{"formula": "Sn2Rb2PSb", "sg": "No. 156", "xc": "GGA-PBEsol", "mh* (harmonic average over directions) [m_e]": 0.248, "isotropic shear modulus μ (Hill approximation) [GPa]": 15.30, "aggregate Young's modulus Y (VRH) [GPa]": 38.38, "elastic stiffness coefficient c11 [GPa]": 48.74, "elastic stiffness coefficient c12 [GPa]": 17.77}
{"formula": "P4SeS", "sg": "No. 2", "xc": "r2SCAN+D3(BJ)", "electron effective mass m* [m_e]": 0.31}
{"formula": "PbSn2SiO8", "sg": "No. 12", "xc": "GGA-PBEsol", "remark": "doubtful: the gap is so narrow that the bands may be inverted", "mh* (harmonic average over directions) [m_e]": 1.588}
{"formula": "Al3AgSc4", "sg": "No. 139", "xc": "PET-OMat-S (machine-learned potential)", "remark": "doubtful: it relaxed to a cell whose proportions differ from the given one's by over 8%", "lowest zone-center optical phonon frequency (negative if imaginary) [1/cm]": 71.01}
{"formula": "AlGa3P3As", "sg": "No. 8", "xc": "HSE12", "computed direct band gap [eV]": 2.657}
{"formula": "NbTa5C2N4", "sg": "No. 38", "xc": "r²SCAN", "N(E) within ~0.4 eV of EF [states/eV per atom]": 0.229}
{"formula": "Ga2AsSb", "sg": "No. 156", "case": "at 2 gigapascals", "xc": "r²SCAN", "volume change [%]": -3.116}
{"formula": "AlRbSi", "sg": "No. 194", "xc": "LDA", "lowest zone-center optical phonon frequency (negative if imaginary) [1/cm]": 53.49}
{"formula": "Ga4InN3Sb2", "sg": "No. 160", "xc": "GGA-PBEsol", "remark": "without LO-TO splitting", "highest-frequency Γ mode without LO–TO splitting [1/cm]": 677}
{"formula": "Al2ScYN4", "sg": "No. 12", "case": "-1.2% equibiaxial strain in (010)", "xc": "GGA-PBEsol", "E(ε) − E(0) [meV/atom]": 4.100, "mean biaxial stress (tension positive) [GPa]": -5.299}
{"formula": "MoTaN2", "sg": "No. 51", "xc": "GGA-PBEsol", "unit-cell parameter a [Å]": 5.733, "b [Å]": 2.888, "c [Å]": 4.926, "density [g/cm³]": 12.41, "nearest-neighbor distance averaged over all atoms [Å]": 2.188}
{"formula": "MoAs2", "sg": "C2/m", "case": "+4.5% uniaxial strain along [001]", "xc": "r2SCAN+D3(BJ)", "N(E) within ~0.2 eV of EF [states/eV per atom]": 0.240, "E(ε) − E(0) [meV/atom]": 23.72, "uniaxial stress (+ tensile, − compressive) [GPa]": 10.28}